Calculated properties

1. Y2Ga3Al3N8 (Pm): PET-OMAD-S (machine-learned potential) wavenumber of the lowest-lying optical phonon at the Brillouin zone centre (negative if imaginary) 93.86 1/cm
2. GaAlNAs (Pmc2_1): PBEsol (remark: doubtful: it includes the strain energy of another functional's geometry) enthalpy of formation -0.5 eV per atom
3. BaCa2S3 (P-3m1): PBEsol (remark: without LO-TO splitting) highest optical phonon frequency at Γ 299 1/cm
4. AlB7N8 (P-6m2): PBE+D3(BJ) atomic volume 10 A^3/atom
5. PtPd2Ni5Si8 (Pm), -3% biaxial strain in the (100) plane: PBEsol atomic volume 13 A^3/atom
6. Al3B5Sb8 (P3m1): PBE+D3(BJ) atomic volume 20 A^3/atom
7. PdPt3Te4 (Cm), -1% biaxial strain in the (010) plane: PBE+D3(BJ) average DOS within approximately ±0.2 eV of the Fermi level 0.509 states/eV per atom, strain energy per atom 1.489 meV/atom, average in-plane stress (tensile positive) -1.155 GPa
8. MnCu7Sb4 (Amm2), +2% uniaxial strain along [001], other dimensions held: PBE average nearest-neighbor distance 2.659 Å, shortest Mn–neighbor distance in the first coordination shell 2.619 Å, largest Mn–ligand distance in the first coordination shell 2.879 Å
9. PbSi3C2Ge2 (Amm2): PBE (remark: doubtful: it includes the strain energy of another functional's geometry) enthalpy of formation 0.5 eV per atom
10. ScInSi2O7 (C2): SevenNet-l3i5 (machine-learned potential) G_VRH 63.92 GPa, Young's modulus (Voigt–Reuss–Hill average) 168.3 GPa
11. Na2CuScF6 (Fm-3m): r2SCAN atomic volume 14 A^3/atom
12. NaLaGe2O6 (I-42m): MACE-MPA-0 (machine-learned potential) enthalpy of formation -2.2 eV per atom